Relaxed structures from a DFT study of a C dangling bond (backed by three C) near the interface of SiO2 on diamond(111)

They can include metastable forms and reference structures, such as a clean host or a free molecule. Learned potentials proposed many of the starting structures, and made any amorphous part.

A reaction's end (C200H5O66Si24, net moment 1 μB), relaxed in HSE06:
295
Lattice="10.0686 0 0 1.2586 10.8996 0 0.5318 0.5294 20.6019" pbc="T T T"
C 0.137 0.128 0.712
C 2.665 0.126 0.729
C 5.169 0.109 0.679
C 7.687 0.122 0.703
C 1.39 2.316 0.727
C 3.91 2.311 0.694
C 6.428 2.303 0.699
C 8.962 2.307 0.746
C 2.638 4.502 0.744
C 5.165 4.496 0.712
C 7.695 4.477 0.71
C 1.375 6.657 0.699
C 3.897 6.686 0.742
C 6.421 6.676 0.726
C 7.675 8.833 0.722
C 10.197 8.836 0.691
C 2.659 8.853 0.701
C 10.201 4.483 0.771
C 8.93 6.641 0.751
C 5.166 8.844 0.753
C 2.655 1.581 1.228
C 5.168 1.574 1.185
C 7.688 1.574 1.229
C 10.209 1.579 1.236
C 3.91 3.765 1.228
C 6.424 3.759 1.216
C 2.639 5.949 1.229
C 7.675 5.93 1.23
C 1.393 8.118 1.201
C 3.909 8.13 1.246
C 6.419 8.121 1.246
C 8.936 8.111 1.231
C 2.654 10.3 1.245
C 5.173 10.293 1.232
C 7.684 10.294 1.232
C 10.203 10.293 1.204
C 1.384 3.765 1.265
C 8.951 3.76 1.261
C 5.162 5.946 1.253
C 10.198 5.928 1.26
C 5.167 1.577 2.748
C 2.654 1.582 2.769
C 7.684 1.575 2.765
C 10.207 1.577 2.772
C 1.393 3.758 2.788
C 3.91 3.76 2.767
C 6.424 3.758 2.763
C 8.94 3.758 2.785
C 2.642 5.945 2.771
C 5.165 5.94 2.78
C 7.678 5.932 2.771
C 10.203 5.94 2.784
C 1.392 8.119 2.756
C 3.903 8.124 2.777
C 6.427 8.118 2.777
C 8.943 8.118 2.769
C 2.652 10.299 2.774
C 5.173 10.304 2.77
C 7.684 10.298 2.767
C 10.202 10.293 2.754
C 8.944 0.848 3.274
C 1.394 0.854 3.284
C 3.912 0.855 3.277
C 6.425 0.852 3.273
C 2.653 3.033 3.288
C 5.167 3.03 3.272
C 7.681 3.029 3.282
C 10.201 3.03 3.293
C 1.391 5.214 3.294
C 3.905 5.214 3.282
C 6.422 5.209 3.284
C 8.94 5.211 3.29
C 2.647 7.395 3.282
C 5.165 7.395 3.287
C 7.683 7.39 3.283
C 10.203 7.394 3.282
C 1.391 9.571 3.273
C 3.911 9.576 3.285
C 6.427 9.573 3.283
C 8.944 9.571 3.276
C 8.942 0.849 4.812
C 1.393 0.853 4.818
C 3.911 0.856 4.817
C 6.424 0.852 4.813
C 2.652 3.032 4.824
C 5.166 3.029 4.816
C 7.681 3.029 4.818
C 10.201 3.029 4.823
C 1.393 5.213 4.825
C 3.906 5.212 4.818
C 6.424 5.21 4.818
C 8.941 5.212 4.82
C 2.648 7.393 4.818
C 5.166 7.393 4.819
C 7.686 7.391 4.817
C 10.204 7.394 4.818
C 1.391 9.571 4.812
C 3.91 9.575 4.819
C 6.428 9.574 4.817
C 8.945 9.572 4.815
C 1.392 2.305 5.333
C 3.909 2.306 5.336
C 6.424 2.303 5.33
C 8.94 2.3 5.329
C 2.651 4.487 5.336
C 5.164 4.483 5.328
C 7.682 4.484 5.327
C 10.202 4.485 5.33
C 1.394 6.668 5.334
C 3.907 6.664 5.33
C 6.425 6.666 5.328
C 8.944 6.665 5.328
C 2.649 8.847 5.326
C 5.169 8.847 5.328
C 7.687 8.847 5.326
C 10.205 8.845 5.329
C 3.91 11.029 5.33
C 6.427 11.027 5.328
C 8.942 11.025 5.327
C 11.459 11.024 5.325
C 1.391 2.304 6.869
C 3.906 2.307 6.878
C 6.423 2.302 6.868
C 8.94 2.3 6.865
C 2.651 4.487 6.874
C 5.165 4.484 6.865
C 7.683 4.485 6.857
C 10.202 4.486 6.86
C 1.395 6.667 6.87
C 3.909 6.664 6.866
C 6.428 6.667 6.862
C 8.945 6.664 6.861
C 2.65 8.846 6.86
C 5.171 8.848 6.86
C 7.688 8.848 6.861
C 10.207 8.844 6.867
C 3.909 11.028 6.866
C 6.426 11.027 6.865
C 8.942 11.024 6.868
C 11.46 11.024 6.861
C 2.645 1.58 7.39
C 5.165 1.578 7.385
C 7.68 1.573 7.386
C 10.2 1.575 7.378
C 1.392 3.76 7.374
C 3.906 3.761 7.392
C 6.425 3.759 7.369
C 8.941 3.756 7.363
C 2.65 5.941 7.391
C 5.171 5.936 7.375
C 7.682 5.94 7.371
C 10.207 5.939 7.374
C 1.398 8.117 7.387
C 3.908 8.118 7.364
C 6.435 8.125 7.373
C 8.946 8.117 7.368
C 2.647 10.301 7.371
C 5.17 10.301 7.371
C 7.683 10.3 7.381
C 10.203 10.297 7.377
C 2.641 1.579 8.939
C 5.16 1.579 8.925
C 7.681 1.575 8.936
C 10.197 1.577 8.917
C 1.388 3.76 8.904
C 3.905 3.762 8.944
C 6.427 3.759 8.897
C 8.942 3.764 8.886
C 2.65 5.942 8.942
C 5.178 5.941 8.912
C 7.693 5.935 8.905
C 10.2 5.934 8.907
C 1.401 8.114 8.94
C 3.914 8.13 8.886
C 6.439 8.126 8.911
C 8.948 8.114 8.895
C 2.655 10.293 8.903
C 5.16 10.296 8.9
C 7.682 10.3 8.927
C 10.202 10.295 8.914
C 1.386 0.842 9.444
C 3.89 0.848 9.429
C 8.937 0.849 9.437
C 5.163 3.032 9.433
C 7.697 3.035 9.412
C 10.186 3.034 9.405
C 1.381 5.214 9.441
C 3.915 5.219 9.446
C 6.44 5.214 9.429
C 8.944 5.208 9.387
C 5.185 7.412 9.381
C 7.692 7.382 9.426
C 10.209 7.379 9.427
C 1.4 9.564 9.431
C 3.91 9.571 9.386
C 6.416 9.576 9.441
C 8.943 9.57 9.419
C 6.418 0.853 9.456
C 2.641 3.034 9.454
C 2.67 7.402 9.453
H 8.943 5.2 10.472
H 3.91 9.565 10.469
O 3.83 0.825 10.825
O 8.921 0.842 10.836
O 5.163 3.029 10.838
O 7.747 3.056 10.806
O 10.134 3.052 10.799
O 7.713 7.338 10.835
O 10.211 7.333 10.831
O 5.232 7.476 10.754
O 1.437 9.537 10.837
O 8.946 9.571 10.82
O 1.394 0.806 10.863
O 6.399 0.854 10.874
O 2.625 3.041 10.865
O 1.327 5.218 10.857
O 3.936 5.237 10.861
O 6.488 5.21 10.85
O 2.725 7.454 10.876
O 6.369 9.577 10.862
Si 1.324 3.739 11.505
Si 6.464 3.717 11.477
Si 4.037 6.726 11.477
Si 8.968 8.109 11.48
Si 11.423 10.995 11.515
Si 6.356 11.051 11.533
H 8.971 5.287 12.6
O 4.472 6.806 13.005
O 1.094 3.65 13.079
O 6.544 3.586 13.059
O 9.027 8.265 13.063
O 11.331 10.92 13.108
O 6.195 11.101 13.136
O 7.173 6.814 14.086
Si 5.555 6.566 14.182
Si 5.858 3.62 14.519
Si 8.489 7.721 14.476
O 4.78 2.414 14.646
Si 0.842 3.329 14.637
Si 4.888 0.785 14.662
O 5.185 5.07 14.669
Si 11.487 11.148 14.7
O 0.746 1.742 14.907
O 9.523 3.917 15.231
O 9.75 6.956 15.181
O 6.327 0.544 15.321
O 2.116 4.03 15.34
O 5.127 7.619 15.295
O 2.531 10.144 15.301
O 8.189 8.95 15.497
O 10.101 10.857 15.491
O 4.994 10.968 15.561
O 6.994 3.596 15.653
Si 8.621 10.436 16.008
Si 8.349 4.12 16.33
Si 3.747 10.273 16.357
O 3.214 6.261 16.508
Si 2.372 4.895 16.675
Si 9.851 6.471 16.733
Si 4.413 7.327 16.692
O 8.425 5.672 16.863
O 10.971 5.376 17.143
O 3.975 8.83 17.069
O 8.434 10.605 17.615
O 8.451 3.267 17.692
O 3.087 3.854 17.69
O 5.505 6.677 17.696
O 10.259 7.75 17.669
O 3.287 11.136 17.654
Si 10.625 7.856 19.245
Si 8.259 10.77 19.207
Si 3.21 10.893 19.241
Si 8.285 3.496 19.262
Si 3.172 3.621 19.268
Si 5.663 6.539 19.277
O 3.243 0.649 19.932
O 5.69 0.576 19.858
O 8.229 0.648 19.898
O 0.668 0.671 19.914
O 6.968 2.824 19.895
O 1.897 2.888 19.918
O 4.442 2.858 19.885
O 5.69 5.049 19.894
O 8.277 4.991 19.893
O 1.862 7.139 19.878
O 6.937 7.259 19.922
O 8.178 9.328 19.918
O 10.711 9.345 19.868
O 3.241 9.401 19.884
O 9.559 2.848 19.963
O 3.124 5.071 19.952
O 9.43 7.099 19.971
O 4.417 7.276 19.952
H 10.733 5.009 20.289
H 5.697 9.371 20.271
